DFT results

Cu16Cd7SnSi8S32 (Cm), (110) surface by r2SCAN -> E_surf 0.3 J/m2
LaPdSb2 (P4/nmm, no. 129), (102) face by r2SCAN+rVV10 -> E_surf 0.9 J/m2
Y3Ni2In3 (P-62m), (0001) surface, no spin by r2SCAN -> E_surf 1.3 J/m2
MnZr15O32 (P1, no. 1), (02-1) face by r2SCAN -> E_surf 1.3 J/m2
MgGa2Te4 (I-4, no. 82), (101) face by r2SCAN (remark: may be polar) -> E_surf 0.4 J/m2
BaCa2Ti2O7 (I4/mmm, no. 139), (100) face by r2SCAN -> E_surf 1.1 J/m2
Zr2AlN (P63/mmc), (10-11) surface by r2SCAN -> E_surf 1.7 J/m2
Cr2SiO4 (Fddd, no. 70), (010) face by r2SCAN -> E_surf 1.0 J/m2
YSb3O9 (P21/m, no. 11), (001) face by r2SCAN -> E_surf 1.4 J/m2
Mn2Co3Al (P-3m1), (10-11) surface by r2SCAN -> E_surf 2.2 J/m2
CsErZnSe3 (Cmcm, no. 63), (011) face by r2SCAN -> E_surf 0.4 J/m2
Nb5ZnSb2 (I4/mcm, no. 140), (100) face by r2SCAN -> E_surf 1.7 J/m2
Y16Mo15O44(AsO4) (P-1, no. 2), (110) face by r2SCAN+U (remark: may be polar) -> E_surf 1.7 J/m2
BaIn2Te4 (Cccm), (010) surface by r2SCAN+rVV10 -> E_surf 0.4 J/m2
L21 Co2TaAl, (110) face by r2SCAN -> E_surf 2.8 J/m2
Ti3NbAl2 (P-3m1, no. 164), (0001) face by r2SCAN -> E_surf 2.0 J/m2